Computed values

formula, case, method, remark, average length of the stretching bonds [angstrom], longitudinal Cartesian force constant between the bonded atoms [eV/Å²]
"SiO₂(101) (α-cristobalite, 4.9 single silanols/nm²)", "band of the O-C stretch of CH3 bonded to O (the lower in wavenumber of 2 such; one mode per cell) at the reacting site after the step O-Hf(OMe)3* + H2O → O-Hf(OH)(OMe)2* + MeOH (earlier: Hf(OMe)4 monomer binds at O-H and loses OMe as MeOH), in-plane cell area of 1.6 nm²", r²SCAN+rVV10, the product may have lower forms, 1.415, 21.2